First-principles data

Ta3GaC2 (#194) | PBEsol | density of states within about 0.4 eV of the Fermi level 0.222 states/eV per atom
HfRhSi (#62), (010)-oriented surface, thickness t = 7.8 Å | r²SCAN | work function 4.4 eV
PdAuAgIn (#119), (100)-oriented surface, thickness t = 8.3 Å | r²SCAN | work function 4.4 eV
LaTaN2O (#57), (010)-oriented surface, thickness t = 5.6 Å | TM (remark: doubtful: it includes the strain energy of another functional's geometry) | surface energy 1.5 J/m²